Computed values

| Compound | Symmetry | System | Theory | Result |
|---|---|---|---|---|
| Ag | Fm-3m, no. 225 | In_Ag–Rh_Ag defect pair, 108-site supercell, pair separation 4.13 Å, lattice-site separation 4.11 Å, 4 common host neighbors | r2SCAN | change in relaxation volume upon pair formation 0.5 Å3; largest displacement among the host lattice atoms 0.04 Å; Bader charge on In 0.48 e; shortest In-Ag interatomic distance 2.92 Å; distance of the indium atom from its nominal lattice position 0.01 Å; Bader charge on Rh -0.24 e |
| Co | Fm-3m | O-O pair (interstitial O), 108-site supercell, 4.30 Å apart, sharing no host neighbours, each O beside 6 Co, parallel moments | r2SCAN | change in relaxation volume upon pair formation 0.1 Å3; largest displacement among the host lattice atoms 0.18 Å; Bader charge on O -1.16 e; shortest O-Co interatomic distance 1.92 Å |
| Cu | Fm-3m, no. 225 | S_Cu–S_Cu defect pair, 108-site supercell, pair separation 3.58 Å, lattice-site separation 3.57 Å, 4 common host neighbors | r2SCAN | change in relaxation volume upon pair formation -0.1 Å3; largest displacement among the host lattice atoms 0.08 Å; Bader charge on S -0.77 e; shortest S-Cu interatomic distance 2.56 Å; distance of the sulfur atom from its nominal lattice position 0.00 Å |
| Ir | Fm-3m, no. 225 | pair of carbon interstitials, 108-site cell, pair separation 2.85 Å, 2 common host neighbours, 6 Ir neighbours for each C | r2SCAN | change in relaxation volume upon pair formation -0.1 Å3; largest displacement among the host lattice atoms 0.14 Å; Bader charge on C -0.61 e; shortest C-Ir interatomic distance 2.01 Å |
| Ru | P6₃/mmc, no. 194 | pair of carbon interstitials, 3.51 Å pair in a 96-site cell, 6 Ru in the first shell of each C, 1 host atom common to both | r2SCAN | change in relaxation volume upon pair formation 0.2 Å3; largest displacement among the host lattice atoms 0.13 Å; Bader charge on C -0.84 e; shortest C-Ru interatomic distance 1.98 Å |
| Al | Fm-3m | Cu-S pair (Cu on Al's site and S off-centre on a vacant Al site), 108-site supercell, 4.34 Å apart, on lattice sites 3.99 Å apart, sharing no host neighbours, S beside 3 Al | r2SCAN | change in relaxation volume upon pair formation 0.5 Å3; largest displacement among the host lattice atoms 0.12 Å; Bader charge on Cu -0.83 e; shortest Cu-Al interatomic distance 2.71 Å; distance of the copper atom from its nominal lattice position 0.09 Å; Bader charge on S -1.78 e |
| CuAl₂ | I4/mcm, no. 140 | pair of carbon interstitials, structure: θ phase, supercell: 96 sites, pair distance: 3.16 Å, shared host neighbors: 2, Al neighbors of each C: 5 | r2SCAN | change in relaxation volume upon pair formation -1.8 Å3; largest displacement among the host lattice atoms 0.47 Å; Bader charge on C -2.78 e; shortest C-Al interatomic distance 1.95 Å |
| Mo | Im-3m, no. 229 | interstitial O paired with F sitting off-centre in the Mo vacancy, 108-site supercell, F–O distance 2.87 Å, no shared host neighbors, F coordinated by 5 Mo and O by 4 Mo | r2SCAN | change in relaxation volume upon pair formation -0.4 Å3; largest displacement among the host lattice atoms 0.35 Å; Bader charge on F -0.79 e; shortest F-Mo interatomic distance 2.24 Å; distance of the fluorine atom from its nominal lattice position 0.97 Å; Bader charge on O -1.22 e |
| Rh | Fm-3m, no. 225 | pair of carbon interstitials, 108-site supercell, C–C distance 4.67 Å, no shared host neighbors, each C coordinated by 6 Rh | r2SCAN | change in relaxation volume upon pair formation -0.1 Å3; largest displacement among the host lattice atoms 0.11 Å; Bader charge on C -0.55 e; shortest C-Rh interatomic distance 1.99 Å |
| NiAl | Pm-3m, no. 221 | O_Ni–O_Ni pair (both O atoms off-center), CsCl structure, supercell of 108 sites, pair distance 2.36 Å vs 2.86 Å between their ideal sites, 2 shared host neighbours, one O with 4 Al neighbours, the second with 4 Al and 1 Ni | r2SCAN | change in relaxation volume upon pair formation -0.9 Å3; largest displacement among the host lattice atoms 0.35 Å; lower of the 2 different partial charges on oxygen from Bader analysis -1.77 e; Bader charge on O (higher of 2 distinct values) -1.69 e; d_min(O–Al), lower of 2 distinct values 1.87 Å; d_min(O–Al), higher of 2 distinct values 1.90 Å |